r²SCAN gives Ag4As2O5 (#52) a net spin moment of 0.00 μ_B/atom.
r2SCAN+U gives MoO3 (#129) a density of 4.21 g cm⁻³ and an energy above the convex hull of competing phases of 27 meV atom⁻¹. When MoO3 (Pnma) is measured, the density is 4.69 g/cm³ (298 K).
r²SCAN predicts that Co2B (001) (#140) has an E_surf of 2.79 J/m2.
r²SCAN predicts that Zr5ZnSn3 (P63/mcm) has a ΔEf of -0.64 eV atom⁻¹.